Simulation summary

PBEsol run on Co [P63/mmc, hexagonal], randomly located nitrogen interstitial defects (N_i), 3.1 per 100 host sites, ferromagnetic initial configuration finished: typical spacing from one nitrogen atom to the closest other nitrogen atom = 4.85 Å, typical separation of N from its nearest Co neighbour = 1.82 Å, typical spacing from one cobalt atom to the closest other cobalt atom = 2.41 Å
r2SCAN run on AlRh [Pm-3m, cubic], nickel-for-rhodium substitution (remark: not checked against measurements) finished: defect formation energy relative to the lowest-energy Ni site at the Rh-rich limit where a native defect becomes spontaneous = 1.30 eV, defect formation energy relative to the lowest-energy Ni site at the Al-rich limit where a native defect becomes spontaneous = 0.00 eV, formation energy above that of the most favorable Ni site, for chemical potentials at the middle of their allowed range = 0.00 eV
transition-state theory on ωB97M-V//r2SCAN+rVV10 run on amorphous Si3N4 with 4.3×10¹⁴ cm⁻² NH2 and 4.3×10¹⁴ cm⁻² NH, reaction N-H* + Hf(NMe2)4 → N-Hf(NMe2)3* + HNMe2 (Hf(NMe2)4 = tetrakis(dimethylamido)hafnium) at a full inhibitor layer of butylamine (bound by BuNH2 → C4H11N*; 1.7 per nm²), less one molecule per cell,, in-plane cell area 1.16 nm², pressure of the gas 10 Pa (remark: not checked against measurements; its edge-sharing tetrahedra may be unusually reactive; one patch of a glass that a learned potential made; the slab has a lower form; with estimated vibrations) finished: log10 of the site-normalized net reaction rate in s⁻¹ at 150 °C, with competing channels neglected = 4.1, log10 of the site-normalized net reaction rate in s⁻¹ at 250 °C, with competing channels neglected = 4.1, log10 of the site-normalized net reaction rate in s⁻¹ at 350 °C, with competing channels neglected = 3.5
ωB97X-D3(BJ) run on gaseous SH(OMe), name: hydrido(methoxo)sulfur finished: stockholder (Hirshfeld) charge on S = 0.03 e, net Hirshfeld charge on the single-atom hydrogen ligand of the central sulfur = 0.06 e, Hirshfeld fragment charge of CH3O = -0.08 e
LAK + defect scattering theory run on ZrAl3 [Pm-3m, cubic], aluminum vacancy (remark: not checked against measurements) finished: Δρ0/c in the dilute limit = 5.29 μΩ cm per at.%
r2SCAN ΔSCF on r2SCAN+rVV10 geometries run on α-cristobalite SiO2(101) with 4.9 Cl per nm², surface Si atom (bonded to 4 O; 2.9 Å below the surface's top heavy atom; one of 4 alike) (remark: its lab check passed, but had no case like this) finished: silicon 2p3/2 ionisation energy referred to the vacuum level and calibrated against one measured line = 109.10 eV
rev-vdW-DF2 + harmonic transition-state theory run on N out-diffusion at the Al-terminated θ-CuAl2(001) surface, N adlayer at 5.5 at./nm² (4 at./cell), only the most weakly held atom starting below the surface, from its energetically preferred site within a depth of 2.15 Å to its preferred surface site (remark: not checked against measurements; a whole plane shifted sideways, so it may depend on the slab's size; the saddle leads to a state with a displaced host atom) finished: log10 k (k in s⁻¹) at 200 °C = 2.6, log10 k (k in s⁻¹) at 300 °C = 4.4, log10 k (k in s⁻¹) at 400 °C = 5.7
r2SCAN run on O vacancy in W(110)/a-Al2O3/W(110) with Δn_O = +6.2 nm⁻², site coordinated to 1 Al and 3 W, 1.3 Å from the electrode's surface plane at interface 1, 8.8×10¹³ cm⁻² (remark: one site in one model) finished: number of electrons transferred from the defect to the electrode (Bader) = 1.19, shortest W···W distance across the vacancy site = 2.59 Å
ωB97M-V//ωB97X-D3(BJ) run on the gas-phase dissociation ZnH(NHtBu) → ZnH + NHtBu (remark: not checked against measurements) finished: BDE at 0 K = 3.36 eV
HSE06 run on missing In atom with H added, near the boundary of amorphous HfO2 on amorphous In3GaZn2O8, d_int = 3.2 Å (in a-In3GaZn2O8, from interface #1) (remark: one site in one model; a metastable level; the glass itself may hold the carrier; this method missed its lab check) finished: (0/-1) charge transition level above the VBM of amorphous In3GaZn2O8 = 1.78 eV
r2SCAN+rVV10 run on clean GaN(0001)-2×2 with Ga adatoms, band of the O-H stretch of OH bonded to Ga (one mode per cell) at the reacting site after the step H2O(g) → OH* + H* (at an adatom and the nearest rest atom (bare Ga and bare Ga)), 1.0 nm² cell (remark: the product may have lower forms) finished: average bond length for the stretching mode = 0.964 Å, interatomic force constant along the bond axis, from the Cartesian Hessian = 48.6 eV/Å²
RPBE run on NbLiO3 [R3c, rhombohedral], LiNbO3 prototype, fully relaxed shear in the (11-20)[1-100] slip system (remark: not checked against measurements; the crystal gives way abruptly) finished: engineering shear strain at peak shear stress = 14.4 %